[DFT (r2SCAN)] RhIr3ZnB3 (Pmmm): Fermi-level density of states = 0.29 per eV per atom
[DFT (r2SCAN)] TaNb6 (I4/mmm): Fermi-level density of states = 1.35 per eV per atom
[DFT (r2SCAN)] VMo3Ga2C2 (P3m1): Fermi-level density of states = 0.53 per eV per atom
[DFT (r2SCAN)] CaMnTa2N4 (Cmcm): Fermi-level density of states = 0.047 per eV per atom